Calculated properties

Q: What does HSE06 on r2SCAN geometries give for a Zn atom (with a share of the trapped electrons; neighbours O at 1.99, 2.02 and 2.03 Å; nearest metal In at 2.55 Å; 5.51 Å from the defect) at interstitial H (charge -1; as a hydroxyl; nearest metals Zn at 2.5 Å, Ga at 2.6 Å, Ga at 2.6 Å, Zn at 2.7 Å and In at 3.0 Å) in InGaZnO4 with an amorphous structure (remark: such values missed their lab check; a learned potential made the glass; it may ionize in a larger cell; metals trap two of the electrons, and in HSE06 such forms are almost never as stable as charge +1; includes a lasting rearrangement of the glass)?
A: The quadrupole coupling C_Q of ⁶⁷Zn is -13.1 MHz and the field-gradient asymmetry η is 0.38.